First-principles data

Task: estimate the r²SCAN+rVV10 result for Rh2AgF12 in P-1.
Answer: elastic stiffness constant C44 13.6 GPa, elastic stiffness constant C55 13.3 GPa, elastic stiffness constant C66 9.2 GPa, elastic stiffness constant C14 -2.1 GPa, elastic stiffness constant C15 0.3 GPa and elastic stiffness constant C16 1.6 GPa

Task: estimate the HSE06 result for Cs3KHg2Cl8 in P-3m1.
Answer: calculated band gap 4.47 eV

Task: estimate the r2SCAN result for Rh2Mg9Ba in I41/amd.
Answer: absorptive part of the interband relative permittivity at 0.5 eV 132, absorptive part of the interband relative permittivity at 0.75 eV 62, absorptive part of the interband relative permittivity at 1 eV 37, absorptive part of the interband relative permittivity at 1.25 eV 26, absorptive part of the interband relative permittivity at 1.5 eV 21 and absorptive part of the interband relative permittivity at 2 eV 14

Task: estimate the r2SCAN result for ZnIr9V2 in P4/mmm (remark: metallic, and in good metals electrons carry most of the heat).
Answer: bulk-to-shear modulus ratio 1.89, longitudinal elastic wave velocity (vl) 5.40 km s⁻¹, shear-wave speed cs 3.01 km s⁻¹, Debye sound velocity vD 3.35 km s⁻¹, θD 415 K and minimum phonon thermal conductivity 1.1 W m⁻¹ K⁻¹